Compound & Case & Theory & Remark & Broken backbonds per supercell \\
\hline
fluorinated α-Al2O3(0001) with 15.3 μ-F per nm², after adsorbing 1.5 HF/nm² & surface area of 1.37 nm² per cell & r²SCAN+rVV10 & a rebuilt layer, which a real surface needn't reach & 5 \\
reorganized form of the bare monoclinic HfO2 (001) facet after HCl adsorption to a coverage of 11.4 nm⁻² & surface area of 1.05 nm² per cell & r²SCAN+rVV10 & a rebuilt layer, which a real surface needn't reach & 10 \\
initially bare Ag(100), after adsorbing 12.0 Br per nm² & 1.33 nm² cell & r²SCAN+rVV10 & a rebuilt layer, which a real surface needn't reach & 57 \\
Cl-adsorbed cubic TaN(100) (θ = 20.8 Cl/nm², initially adsorbate-free surface) & surface area of 0.77 nm² per cell & r²SCAN+rVV10 & a rebuilt layer, which a real surface needn't reach; r2SCAN+rVV10's magnetism here may be an artefact; the slab may be too thin; the starting surface has a lower form & 16 \\
initially bare Ir(111), after adsorbing 5.2 Br per nm² & 0.76 nm² cell & r²SCAN+rVV10 & - & 0.0 \\
initially bare Ge(100), with buckled dimers (p(2×2)), after adsorbing 6.3 HBr per nm² & 1.28 nm² cell & r²SCAN+rVV10 & a rebuilt layer, which a real surface needn't reach & 6 \\
initially unpassivated TiN(100) with hydrogen adsorbed to an areal density of 8.4 atoms/nm² & surface area of 0.71 nm² per cell & r²SCAN+rVV10 & a rebuilt layer, which a real surface needn't reach & 4 \\